Compound, System, Functional, Remark, Average Cd nearest-neighbor distance [Å], Deviation of the cadmium position from the ideal site [Å], Mean bond distance between the atom to be replaced and its first neighbours in the perfect host crystal [Å]
BP (space group F-43m) doped with Cd to 1.3×10²¹ cm⁻³ (3.12% substitution of B), "periodic array of neutral dopants, at the undoped r2SCAN lattice, site symmetry -43m", DFT (r2SCAN), not checked against measurements, 2.297, 0.00, 1.964